Computed values

With PBEsol on HSE06 geometries, we obtain for a Si vacancy (charge 0; 2.1 Å into the Si from the interface; nearest its centre are Si at 0.8 Å, Si at 2.1 Å and O at 2.2 Å) in a stack of SiO2 on Si(001) under 1.5% biaxial tension (remark: atoms' shifts narrowly missed their lab check; one small model of the interface; atoms move off their sites) a Si 2p ΔBE due to the defect (initial state, single atom, r = 0.8 Å from the defect centre) of 0.43 eV, a Si 2p ΔBE due to the defect (initial state, single atom, r = 2.1 Å from the defect centre) of -0.29 eV, an O 1s ΔBE due to the defect (initial state, single atom, r = 2.2 Å from the defect centre) of -0.29 eV, a Si 2p ΔBE due to the defect (initial state, single atom, r = 2.2 Å from the defect centre) of -0.14 eV, an O 1s ΔBE due to the defect (initial state, single atom, r = 2.4 Å from the defect centre) of -0.54 eV and a Si 2p ΔBE due to the defect (initial state, single atom, r = 2.5 Å from the defect centre) of -0.34 eV. Calculations on a Si vacancy with added H (charge -1; 2.6 Å into the Si0.75Ge0.25 from the Si0.75Ge0.25/SiO2 interface at the channel's upper face; nearest its centre are H at 0.6 Å, Si at 2.0 Å and Si at 2.2 Å) in a stack of HfO₂ with an interfacial layer of SiO₂ on Si₀.₇₅Ge₀.₂₅(001) strained to match silicon with PBEsol on HSE06 geometries (remark: atoms' shifts narrowly missed their lab check; one small model of the interface; the alloy is an ordered stand-in) yield an initial-state ΔBE(Si 2p) due to the defect (single atom, 2nd highest ΔBE of 3 site types 3.6 Å from defect center) of -0.22 eV, a defect-induced Si 2p XPS binding energy shift in the initial-state approximation for the one atom of the highest-valued of 3 types located 3.6 Å from the center of the defect of 0.11 eV, a Si 2p ΔBE due to the defect (initial state, single atom, r = 3.7 Å from the defect centre) of -0.10 eV, a Ge 2p ΔBE due to the defect (initial state, single atom, r = 3.8 Å from the defect centre) of -0.30 eV, a Si 2p ΔBE due to the defect (initial state, single atom, r = 3.8 Å from the defect centre) of -0.13 eV and a Si 2p ΔBE due to the defect (initial state, single atom, r = 4.2 Å from the defect centre) of -0.41 eV. Calculations on an O vacancy (charge 0; 0.2 Å into the Si0.5Ge0.5 from the interface; nearest its centre are Si at 1.4 Å, Si at 1.4 Å and O at 2.5 Å) in a stack of SiO₂ on Si₀.₅Ge₀.₅(001) pseudomorphic to Si with PBEsol on HSE06 geometries (remark: atoms' shifts narrowly missed their lab check; one small model of the interface; the alloy is an ordered stand-in) yield a Si 2p ΔBE due to the defect (initial state, single atom, r = 4.1 Å from the defect centre) of 0.06 eV. With PBEsol on HSE06 geometries, we obtain for a Si dangling bond (backed by two Si and one O) with added OH (charge 0; 0.4 Å into the amorphous HfO2 from the interface; nearest its centre are O at 0.5 Å, H at 1.0 Å and Si at 1.3 Å) in a stack of HfO2 on Si(001) (remark: atoms' shifts narrowly missed their lab check; one small model of the interface) a Si 2p ΔBE due to the defect (initial state, single atom, r = 1.3 Å from the defect centre) of 0.28 eV, an O 1s ΔBE due to the defect (initial state, single atom, r = 2.4 Å from the defect centre) of -0.04 eV, an O 1s ΔBE due to the defect (initial state, single atom, r = 2.7 Å from the defect centre) of 0.19 eV, a Si 2p ΔBE due to the defect (initial state, single atom, r = 2.8 Å from the defect centre) of -0.14 eV, an O 1s ΔBE due to the defect (initial state, single atom, r = 2.9 Å from the defect centre) of 0.05 eV and a Si 2p ΔBE due to the defect (initial state, single atom, r = 3.2 Å from the defect centre) of -0.02 eV. With PBEsol on HSE06 geometries, we obtain for a Si dangling bond (backed by three N) (charge 0; spin moment 1 μB; 5.1 Å into the amorphous Si3N4 from the interface at the N face (000-1) of GaN; nearest its centre are Si at 0.0 Å, N at 1.7 Å and N at 1.7 Å) in a stack of polar-oriented GaN with Si₃N₄ overlayers (remark: atoms' shifts narrowly missed their lab check; one small model of the interface) a Si 2p ΔBE due to the defect (initial state, single atom, r = 0.0 Å from the defect centre) of 0.23 eV, a defect-induced initial-state N 1s binding-energy shift averaged over 2 atoms 1.7 Å from the defect center (lower-valued of 2 site types at that distance) of 0.07 eV, a defect-induced N 1s core-level binding energy shift (initial-state approximation, single atom at 1.7 Å from the defect centre, higher-valued of 2 groups there) of 0.14 eV, a defect-induced initial-state Si 2p binding-energy shift averaged over 2 atoms 2.7 Å from the defect center of 0.01 eV, a Si 2p ΔBE due to the defect (initial state, single atom, r = 2.8 Å from the defect centre) of 0.02 eV and a N 1s ΔBE due to the defect (initial state, single atom, r = 2.9 Å from the defect centre) of 0.02 eV. Calculations on an O vacancy (4.1 Å into the amorphous SiO2 from the electrode's outer plane; nearest its centre are Si at 1.3 Å, Si at 1.5 Å and O at 2.4 Å) in a stack of amorphous layers of HfO₂ and SiO₂ between TiN(001) contacts with 1.7 × 10¹⁴ cm⁻² of additional oxygen with PBEsol on r2SCAN geometries (remark: atoms' shifts narrowly missed their lab check; one small model of the interface; the stack has a lower, rebuilt form) yield a Si 2p ΔBE due to the defect (initial state, single atom, r = 1.3 Å from the defect centre) of -0.15 eV, a Si 2p ΔBE due to the defect (initial state, single atom, r = 1.5 Å from the defect centre) of -0.17 eV, a defect-induced initial-state O 1s binding-energy shift averaged over 2 atoms 2.4 Å from the defect center of 0.02 eV, an O 1s ΔBE due to the defect (initial state, single atom, r = 2.5 Å from the defect centre) of 0.06 eV, an O 1s ΔBE due to the defect (initial state, single atom, r = 2.6 Å from the defect centre) of 0.03 eV and an O 1s ΔBE due to the defect (initial state, single atom, r = 2.7 Å from the defect centre) of -0.08 eV. Calculations on a Si vacancy (charge -2; 3.5 Å into the Si0.5Ge0.5 from the interface; nearest its centre are Si at 1.3 Å, Si at 2.1 Å and Ge at 2.1 Å) in a stack of coherent Si₀.₅Ge₀.₅/Si(001) heterostructure with Si₀.₅Ge₀.₅ strained to the substrate with PBEsol on HSE06 geometries (remark: atoms' shifts narrowly missed their lab check; one small model of the interface) yield a Si 2p ΔBE due to the defect (initial state, single atom, r = 1.3 Å from the defect centre) of 0.41 eV, a Si 2p ΔBE due to the defect (initial state, single atom, r = 2.1 Å from the defect centre) of -0.37 eV, an initial-state ΔBE(Ge 2p) due to the defect (single atom, lower ΔBE of 2 site types 2.1 Å from defect center) of -0.76 eV, a defect-induced Ge 2p core-level binding energy shift (initial-state approximation, single atom at 2.1 Å from the defect centre, higher-valued of 2 groups there) of -0.62 eV, a Ge 2p ΔBE due to the defect (initial state, single atom, r = 3.5 Å from the defect centre) of -0.55 eV and a Si 2p ΔBE due to the defect (initial state, single atom, r = 3.5 Å from the defect centre) of -0.41 eV. Calculations on a Si dangling bond (backed by two Si and one O) (charge 0; spin moment 1 μB; 0.6 Å into the Si from the interface; nearest its centre are Si at 0.0 Å, O at 1.7 Å and Si at 2.3 Å) in a stack of Si(001) with an overlayer of Al₂O₃ with PBEsol on HSE06 geometries (remark: atoms' shifts narrowly missed their lab check; one small model of the interface) yield a defect-induced initial-state Si 2p binding-energy shift averaged over 2 atoms 3.9 Å from the defect center of -0.01 eV, a Si 2p ΔBE due to the defect (initial state, single atom, r = 4.0 Å from the defect centre) of 0.01 eV and an O 1s ΔBE due to the defect (initial state, single atom, r = 4.0 Å from the defect centre) of 0.01 eV. With PBEsol on HSE06 geometries, we obtain for a Si dangling bond (backed by three Si, a model of the Pb1 centre) with added F (charge 0; 0.4 Å into the Si from the interface; nearest its centre are F at 0.8 Å, Si at 0.8 Å and Si at 2.6 Å) in a stack of Si(001) with an overlayer of Si₄O₅N₂ (remark: atoms' shifts narrowly missed their lab check; one small model of the interface) a Si 2p ΔBE due to the defect (initial state, single atom, r = 3.6 Å from the defect centre) of 0.04 eV, a Si 2p ΔBE due to the defect (initial state, single atom, r = 3.8 Å from the defect centre) of -0.08 eV, an O 1s ΔBE due to the defect (initial state, single atom, r = 3.9 Å from the defect centre) of 0.06 eV, a Si 2p ΔBE due to the defect (initial state, single atom, r = 4.0 Å from the defect centre) of -0.08 eV, a Si 2p ΔBE due to the defect (initial state, single atom, r = 4.1 Å from the defect centre) of 0.06 eV and a Si 2p ΔBE due to the defect (initial state, single atom, r = 4.2 Å from the defect centre) of 0.04 eV. Calculations on a regular C-C bond with added 2 H (charge 0; 0.6 Å into the 4H-SiC from the interface at the Si face (0001) of 4H-SiC; nearest its centre are C at 0.4 Å, H at 1.1 Å and C at 1.3 Å) in a stack of model 4 of SiO₂ on polar 4H-SiC surfaces with PBEsol on HSE06 geometries (remark: atoms' shifts narrowly missed their lab check; one small model of the interface; the named bond stays whole, and another breaks) yield a Si 2p ΔBE due to the defect (initial state, single atom, r = 4.0 Å from the defect centre) of 0.02 eV. With PBEsol on HSE06 geometries, we obtain for a Ge vacancy (charge -2; 6.3 Å into the Si0.75Ge0.25 from the interface; nearest its centre are Si at 1.3 Å, Si at 2.1 Å and Ge at 2.1 Å) in a stack of SiO₂ on Si₀.₇₅Ge₀.₂₅(001) pseudomorphic to Si (remark: atoms' shifts narrowly missed their lab check; one small model of the interface; the alloy is an ordered stand-in) an initial-state ΔBE(Si 2p) due to the defect (single atom, lower ΔBE of 2 site types 3.6 Å from defect center) of -0.43 eV, a defect-induced Si 2p core-level binding energy shift (initial-state approximation, single atom at 3.6 Å from the defect centre, higher-valued of 2 groups there) of -0.33 eV, a defect-induced initial-state Si 2p binding-energy shift for one atom 3.7 Å from the defect center (3rd highest value among 3 site types at that distance) of -0.65 eV, an initial-state ΔBE(Si 2p) due to the defect (single atom, 2nd highest ΔBE of 3 site types 3.7 Å from defect center) of -0.37 eV, a defect-induced Si 2p XPS binding energy shift in the initial-state approximation for the one atom of the highest-valued of 3 types located 3.7 Å from the center of the defect of -0.30 eV and a Si 2p ΔBE due to the defect (initial state, single atom, r = 3.8 Å from the defect centre) of -0.68 eV.